amorphous indium gallium oxide with an atomic In:Ga ratio of 1:1, O atom (bonded to 3 In and 1 Ga; to 2 In and 1 Ga without the defect; 2.51 Å from the defect) at an O vacancy holding two H (charge 0; as two H on metals; the missing O was bonded to 1 In and 2 Ga; nearest metals Ga at 1.9 Å, Ga at 2.0 Å, In at 2.2 Å, In at 3.2 Å and Ga at 3.2 Å); r2SCAN (remark: not checked against measurements; a learned potential made the glass; with the core hole its sign may differ); ΔEB(O 1s, initial state) with respect to the pristine-film O average 0.02 eV; initial-state O 1s core-level binding energy shift relative to the same atom in the defect-free structure -0.27 eV
amorphous InGaZnO4 of low density (5.24 g/cm³), O atom (bonded to 1 In, 1 Ga and 2 Zn; 2.93 Å from the defect) at interstitial H (charge +1; as a hydroxyl; nearest metals Zn at 2.4 Å, In at 2.6 Å, In at 2.9 Å, In at 3.1 Å and Ga at 3.2 Å); r2SCAN (remark: not checked against measurements; a learned potential made the glass; without the cell's charged background, about 0.2 eV higher per unit of positive charge; with the core hole its sign may differ); ΔEB(O 1s, initial state) with respect to the pristine-film O average 0.14 eV; initial-state O 1s core-level binding energy shift relative to the same atom in the defect-free structure 0.11 eV